DFT results

SiPh(OMe)3 adsorbed on dried amorphous SiO2, with strained, exposed Si and 1.4 free OH per nm² (coverage 0.69 × 10¹⁴ cm⁻², molecular state) was studied in rev-vdW-DF2//r2SCAN+rVV10 (remark: the same calculation in r2SCAN+rVV10 missed its lab check; one small patch, and a learned potential made the glass; the surface is metastable, as it has a lower form; at best metastable, as a reacted form is lower in r2SCAN+rVV10), where its ΔE_ads (negative means binding) equals -1.59 eV.